First-principles data

formula, space group, case, method, result
magnesium germanium arsenide, "I-42d, No. 122", -, DFT-PBEsol, second-order elastic constant C13 47.73 GPa; second-order elastic constant C33 67.51 GPa; second-order elastic constant C44 36.30 GPa; Poisson's ratio (Voigt–Reuss–Hill average) 0.310; longitudinal sound speed in the polycrystalline material 4.663 km s⁻¹; aggregate shear-wave velocity V_S 2.446 km s⁻¹
ordered Cd₀.₅Zn₀.₅S, "P3m1, No. 156", "+1% equibiaxial strain in (0001), other strain components zero", mBJ, hole eff. mass (directional harmonic avg.) 0.747 m_e
CdZn₂S₃, "P3m1, No. 156", "+1.6% equibiaxial strain in (0001), other strain components zero", HSE06@PBE, computed VBM–CBM gap 2.46 eV
MgCdZnO3, P3m1, +2% biaxial strain in the (11-20) plane, DFT-r2SCAN, computed VBM–CBM gap 1.45 eV